Simulation summary

According to r2SCAN, scandium palladium telluride (Sc₇Pd₂Te₂) (Imm2, #44) has a shear modulus of 34 GPa and a Young's modulus of 89 GPa.
According to Boltzmann equation in r2SCAN+rVV10, with Sb's mass set to 31, In₄SbP₃ (P4̄3m, #215) (temperature: 300, mass of: Sb, mass: 31.0) has a share of the lattice thermal conductivity that is tunnelling between modes at 300 K by the Boltzmann equation in r2SCAN, with one element's mass changed of 0.39 %, a share of the heat-carrying phonons' scattering that is by four-phonon collisions at 300 K by the Boltzmann equation in r2SCAN, with one element's mass changed of 25.5 %, a free path beyond which half of the heat is carried at 300 K by the Boltzmann equation in r2SCAN, with one element's mass changed of 334.1 nm, a lattice thermal conductivity along a at 300 K by the Boltzmann equation in r2SCAN, with one element's mass changed of 29.58 W/(m K), a lattice thermal conductivity along b at 300 K by the Boltzmann equation in r2SCAN, with one element's mass changed of 29.58 W/(m K) and a lattice thermal conductivity along c at 300 K by the Boltzmann equation in r2SCAN, with one element's mass changed of 29.58 W/(m K).
At the HSE06 level, lanthanum molybdenum oxide (La₆MoO₁₂) (R3̄, #148) shows an energy of formation of -3.3 eV/atom.
According to HSE06, lithium metaplumbate (C2/c, #15) has a net moment of 0.0 μB/atom.
According to Eliashberg theory (on r2SCAN's linear response, with PBEsol's spin-orbit correction), the Y-Ir-Cd compound Y₆IrCd₅ (Immm, #71) has a product of λ and the phonons' mean square energy in r2SCAN, with any correction for spin-orbit coupling of 55 meV² and a logarithmic mean energy of the phonons that couple in r2SCAN, with any correction for spin-orbit coupling of 9.4 meV.
According to r2SCAN, ε-dititanium nitride(110) surface has a work function of 3.6 eV.
At the r2SCAN level, FePSe (P2₁/c, #14) shows a shear modulus of 127 GPa and a Young's modulus of 297 GPa.
At the r2SCAN+rVV10 level, tantalum telluride (Ta₂Te) (P4/nmm, #129) shows a width of the hyperbolic range of photon energy of 0.00 eV, a chroma C* of 5, a lightness L* of 76, a redness a* of 2, a yellowness b* of 5 and a least plasma energy over polarisations of 1.69 eV.
At the r2SCAN level, magnesium mercury selenide (MgHg₃Se₄) (P4̄3m, #215) shows an electron-phonon coupling λ with 0.1 holes per atom in r2SCAN of 0.33, a logarithmic mean energy of the phonons that couple with 0.1 holes per atom in r2SCAN of 5.2 meV, a superconducting temperature by anisotropic theory with 0.1 holes per atom in r2SCAN of 0.0 K and a superconducting temperature with 0.1 holes per atom in r2SCAN of 0.0 K.
According to r2SCAN+rVV10, praseodymium holmium telluride (PrHoTe₂) (R3m, #160) (remark: 4f moments left out) has a net moment of 0.0 μB/atom.
According to r2SCAN, the (101̄1) surface plane of indium titanium nitride (In₂Ti₅N₃) (R3̄m, #166) has a surface energy of 1.7 J/m2.
According to r2SCAN+U, BaSm2CoO5 (Immm) has a density of 7.33 g/cm³ and an energy above competing phases of -31 meV/atom.